DFT results

tantalum mononitride (P6̄m2, No. 187), H interstitial migration, (001) in-plane diffusion, the slowest direction, tunnelling not included by RPBE + harmonic transition-state theory on rescaled r²SCAN geometries and vibrations (remark: not checked against measurements) => log10 of the diffusivity in m²/s (100 °C) -38.2, log10 of the diffusivity in m²/s (400 °C) -23.6, log10 of the diffusivity in m²/s (800 °C) -16.9, activation energy of diffusion (Arrhenius slope at 400 °C) 2.41 eV, log10 of the diffusion prefactor D0 in m²/s (400 °C) -5.6
amorphous InGaZnO_x (In/Ga/Zn molar ratio 1/1/2), O atom (bonded to 2 Ga and 1 Zn; 3.72 Å from the defect) (the higher in coupling of 2 such) at interstitial H (charge +1; as a hydroxyl; nearest metals Zn at 2.4 Å, Zn at 2.6 Å, Zn at 2.9 Å, In at 2.9 Å and In at 3.4 Å) by LAK on r²SCAN geometries (remark: such values missed their lab check; a learned potential made the glass) => quadrupole coupling C_Q of ¹⁷O 5.50 MHz